Computed values

formula; case; method; remark; atoms-in-molecules (AIM) charge on Rh in the ground state [e]; final-state Bader charge of Rh, including the core-hole charge [e]; initial-state Rh 3d5/2 CLS range over like atoms (max − min) [eV]
clean Rh(111); "surface Rh atom (bonded to 9 Rh, and to Cl of the adsorbate; level with the adsorbate-free surface's top heavy atom; one of 3 alike) beside the adsorbed product of the step AlCl3 → AlCl2* + Cl*, adsorbate coverage of 1.01 per nm²"; r2SCAN on r2SCAN+rVV10 geometries; the product may have lower forms; 0.07; -0.05; 0.06